Calculated properties

| formula | symmetry | method | result |
|---|---|---|---|
| NBrCl | P-1 | r2SCAN+rVV10 | mean net atomic charge of N from Bader analysis -0.01 e; mean net atomic charge of Br from Bader analysis 0.20 e; mean net atomic charge of Cl from Bader analysis -0.18 e |
| LaIr2P | Cmcm, orthorhombic | r2SCAN | mean net atomic charge of La from Bader analysis 1.60 e; mean net atomic charge of Ir from Bader analysis -0.72 e; mean net atomic charge of P from Bader analysis -0.16 e |
| Ag5GeO4 | P21/c, monoclinic | r2SCAN | mean net atomic charge of Ag from Bader analysis 0.48 e; mean net atomic charge of Ge from Bader analysis 2.38 e; mean net atomic charge of O from Bader analysis -1.19 e |
| HfNi4Zn | F-43m, cubic | r2SCAN | mean net atomic charge of Hf from Bader analysis 1.68 e; mean net atomic charge of Ni from Bader analysis -0.46 e; mean net atomic charge of Zn from Bader analysis 0.15 e |
| NaLaSiS4 | P21, monoclinic | r2SCAN | mean net atomic charge of Na from Bader analysis 0.89 e; mean net atomic charge of La from Bader analysis 1.96 e; mean net atomic charge of Si from Bader analysis 2.70 e; mean net atomic charge of S from Bader analysis -1.39 e |
| YPt2CuSi2 | P-3m1 | r2SCAN | mean net atomic charge of Y from Bader analysis 1.85 e; mean net atomic charge of Pt from Bader analysis -1.88 e; mean net atomic charge of Cu from Bader analysis 0.29 e; mean net atomic charge of Si from Bader analysis 0.81 e |
| Ti12PdAl3 | P4/mmm | r2SCAN | mean net atomic charge of Ti from Bader analysis 0.53 e; mean net atomic charge of Pd from Bader analysis -2.25 e; mean net atomic charge of Al from Bader analysis -1.37 e |
| KAgMnCl4 | P21/m, monoclinic | r2SCAN+U+rVV10 | mean net atomic charge of K from Bader analysis 0.88 e; mean net atomic charge of Ag from Bader analysis 0.60 e; mean net atomic charge of Mn from Bader analysis 1.39 e; mean net atomic charge of Cl from Bader analysis -0.71 e |
| C30H37NO6 | P1, triclinic | r2SCAN+rVV10 | mean net atomic charge of C from Bader analysis 0.22 e; mean net atomic charge of H from Bader analysis 0.04 e; mean net atomic charge of O from Bader analysis -1.18 e; mean net atomic charge of N from Bader analysis -1.00 e |
| Pb3SbBr3 | P21/m, monoclinic | r2SCAN+rVV10 | mean net atomic charge of Pb from Bader analysis 0.89 e; mean net atomic charge of Sb from Bader analysis -0.77 e; mean net atomic charge of Br from Bader analysis -0.63 e |
| Na2Zn2S3 | C2/c, monoclinic | r2SCAN | mean net atomic charge of Na from Bader analysis 0.86 e; mean net atomic charge of Zn from Bader analysis 0.93 e; mean net atomic charge of S from Bader analysis -1.19 e |
| La2Au3Zn4Ga | P-4m2, tetragonal | r2SCAN | mean net atomic charge of La from Bader analysis 1.64 e; mean net atomic charge of Au from Bader analysis -1.19 e; mean net atomic charge of Zn from Bader analysis 0.12 e; mean net atomic charge of Ga from Bader analysis -0.20 e |
| Ca2PuO5 | C2/c, monoclinic | r2SCAN+U | mean net atomic charge of Ca from Bader analysis 1.61 e; mean net atomic charge of Pu from Bader analysis 2.68 e; mean net atomic charge of O from Bader analysis -1.18 e |
| HfZr3Sn2C2 | P3m1 | r2SCAN | mean net atomic charge of Hf from Bader analysis 1.67 e; mean net atomic charge of Zr from Bader analysis 1.60 e; mean net atomic charge of Sn from Bader analysis -1.00 e; mean net atomic charge of C from Bader analysis -2.23 e |
| K3TbSi3O8(OH)2 | Pnma, orthorhombic | r2SCAN | mean net atomic charge of K from Bader analysis 0.87 e; mean net atomic charge of Tb from Bader analysis 2.28 e; mean net atomic charge of H from Bader analysis 0.63 e; mean net atomic charge of Si from Bader analysis 3.31 e; mean net atomic charge of O from Bader analysis -1.61 e |
| Y4GaAl12 | Im-3m | r2SCAN | mean net atomic charge of Y from Bader analysis 1.41 e; mean net atomic charge of Ga from Bader analysis -1.19 e; mean net atomic charge of Al from Bader analysis -0.37 e |
| Zr3Rh2Au | P4/mmm | r2SCAN | mean net atomic charge of Zr from Bader analysis 1.56 e; mean net atomic charge of Rh from Bader analysis -1.61 e; mean net atomic charge of Au from Bader analysis -1.46 e |
| SrCuAu2 | R-3m, rhombohedral | r2SCAN | mean net atomic charge of Sr from Bader analysis 1.45 e; mean net atomic charge of Cu from Bader analysis 0.16 e; mean net atomic charge of Au from Bader analysis -0.81 e |
| Ba9Nb2O(CN2)N8 | P-1 | r2SCAN | mean net atomic charge of Ba from Bader analysis 1.40 e; mean net atomic charge of Nb from Bader analysis 2.16 e; mean net atomic charge of C from Bader analysis 1.59 e; mean net atomic charge of O from Bader analysis -1.47 e; mean net atomic charge of N from Bader analysis -1.71 e |
| VCr2Ru5 | Fmm2, orthorhombic | r2SCAN | mean net atomic charge of V from Bader analysis 1.11 e; mean net atomic charge of Cr from Bader analysis 0.75 e; mean net atomic charge of Ru from Bader analysis -0.52 e |
| AuIn2Te | Pmn21, orthorhombic | r2SCAN+rVV10 | mean net atomic charge of Au from Bader analysis -0.77 e; mean net atomic charge of In from Bader analysis 0.66 e; mean net atomic charge of Te from Bader analysis -0.54 e |
| Ti6VSb | Amm2, orthorhombic | r2SCAN | mean net atomic charge of Ti from Bader analysis 0.46 e; mean net atomic charge of V from Bader analysis -0.96 e; mean net atomic charge of Sb from Bader analysis -1.80 e |
| perovskite CaCoH3 | - | r2SCAN | mean net atomic charge of Ca from Bader analysis 1.43 e; mean net atomic charge of Co from Bader analysis 0.24 e; mean net atomic charge of H from Bader analysis -0.56 e |
| Sr2Ca3Mg | Cmmm, orthorhombic | r2SCAN | mean net atomic charge of Sr from Bader analysis 0.76 e; mean net atomic charge of Ca from Bader analysis 0.30 e; mean net atomic charge of Mg from Bader analysis -2.42 e |
| TiFeNiGa | F-43m, cubic | r2SCAN | mean net atomic charge of Ti from Bader analysis 1.33 e; mean net atomic charge of Fe from Bader analysis -0.46 e; mean net atomic charge of Ni from Bader analysis -0.75 e; mean net atomic charge of Ga from Bader analysis -0.12 e |
| Sc2NiPt | P4/mmm, tetragonal | r2SCAN | mean net atomic charge of Sc from Bader analysis 1.58 e; mean net atomic charge of Ni from Bader analysis -1.43 e; mean net atomic charge of Pt from Bader analysis -1.74 e |
| Ti9InAl2 | P4/mmm, tetragonal | r2SCAN | mean net atomic charge of Ti from Bader analysis 0.48 e; mean net atomic charge of In from Bader analysis -1.63 e; mean net atomic charge of Al from Bader analysis -1.34 e |
| Ba6Ag2Zn | Fmmm | r2SCAN+rVV10 | mean net atomic charge of Ba from Bader analysis 0.74 e; mean net atomic charge of Ag from Bader analysis -1.50 e; mean net atomic charge of Zn from Bader analysis -1.46 e |
| Cs2PbF8 | C2/m | r2SCAN | mean net atomic charge of Cs from Bader analysis 0.95 e; mean net atomic charge of Pb from Bader analysis 2.48 e; mean net atomic charge of F from Bader analysis -0.55 e |
| PtCu14Zn | Amm2, orthorhombic | r2SCAN | mean net atomic charge of Pt from Bader analysis -0.81 e; mean net atomic charge of Cu from Bader analysis 0.03 e; mean net atomic charge of Zn from Bader analysis 0.37 e |
| K2Co(H2P2O7)2·2H2O | P-1, triclinic | r2SCAN+U | mean net atomic charge of K from Bader analysis 0.91 e; mean net atomic charge of Co from Bader analysis 1.50 e; mean net atomic charge of H from Bader analysis 0.66 e; mean net atomic charge of P from Bader analysis 3.87 e; mean net atomic charge of O from Bader analysis -1.50 e |
| Ni8ZnSi2 | C2/m, monoclinic | r2SCAN | mean net atomic charge of Ni from Bader analysis -0.18 e; mean net atomic charge of Zn from Bader analysis 0.29 e; mean net atomic charge of Si from Bader analysis 0.57 e |